When the oxidation of the Ge–Si bond in GeH$_{2}$(SiH$_{3}$)-SiH$_{3}$ (a cluster model of SiGe) by aqueous H$_{2}$O$_{2}$ in the presence of H$_{3}$O⁺ (1 mol dm⁻³ preassociated etchant, 3 further water molecules treated explicitly, oxidation in one elementary step) is calculated with LC-ωPBE-D3(BJ)/SMD//B3LYP-D4 (remark: this method missed its lab check; ωB97M-V's barriers for Ge and SiGe are far above those from measured etch rates), the free energy of activation ΔG$_{act}$ (25 °C, max. rise from reactants or any prior minimum) is 145.8 kJ mol⁻¹ and the log10 of the per-bond transition state theory rate in s⁻¹ at 25 °C with 1 M preformed etchant complex is -12.7.

We ran HSE06 ΔSCF on r2SCAN geometries on an O atom (of a hydroxyl; neighbours Ga at 1.86 Å (which has 3 O), Zn at 2.05 Å (4 O); H at 1.005 Å; 1.01 Å from the defect) at an O vacancy holding two H (charge +2; as one H on metal and a hydroxyl; the missing O was bonded to 2 Ga and 2 Zn; nearest metals Ga at 1.7 Å, Ga at 2.3 Å, Zn at 2.4 Å, Zn at 2.5 Å and Ga at 3.5 Å) in amorphous oxide of Ga and Zn in the atomic ratio 2:1 (remark: a learned potential made the glass; without the cell's charged background, about 0.2 eV higher per unit of positive charge) and found that its O 1s BE shift vs. mean O BE of the defect-free film is 0.66 eV.

We ran ωB97X-D3(BJ) on the product complex for the gas-phase ligand-exchange reaction ZrH$_{2}$F$_{2}$ + SiH$_{4}$ → ZrH$_{3}$F + SiH$_{3}$F (total electron spin 0) and found that its scissile Zr–F bond distance is 2.32 Å, its Zr-F Mayer bond order (bond broken by the reaction) is 0.20, its scissile Si–H bond distance is 2.63 Å, its Si-H Mayer bond order (bond broken by the reaction) is 0.06, its d(Zr–H) for the bond formed by the reaction is 1.87 Å and its zirconium-hydrogen bond order from Mayer analysis for the bond that the reaction forms is 0.88.

We ran RPBE on Bi3 cluster on Ir(111) (lowest-energy structure found, unreacted with the surface) (remark: the same calculation in r2SCAN+rVV10 missed its lab check) and found that its island binding energy per atom with respect to well-separated adatoms (> 0 if bound) is -0.11 eV, its energy required to detach a single atom from the cluster onto the bare surface as an isolated adatom is -0.23 eV and its average binding energy per atom of the supported cluster, free-atom reference (positive = bound) is 3.53 eV.